First-principles data

With rVV10, we obtain for ZrTiSe3Te in P3m1, #156 an elastic stiffness constant C33 of 43.72 GPa, an elastic stiffness constant C44 of 12.77 GPa and a polycrystalline Poisson's ratio ν (Hill average) of 0.253. Calculations on Ti2ZrYP2 in I4mm, #107 with r2SCAN meta-GGA yield an elastic stiffness constant C33 of 232.0 GPa, an elastic stiffness constant C44 of 90.66 GPa, a polycrystalline Poisson's ratio ν (Hill average) of 0.241, a polycrystalline longitudinal elastic wave velocity vl of 6.657 km s⁻¹, a shear sound speed (polycrystalline) of 3.887 km s⁻¹ and a Debye temperature from elastic constants of 492.6 K.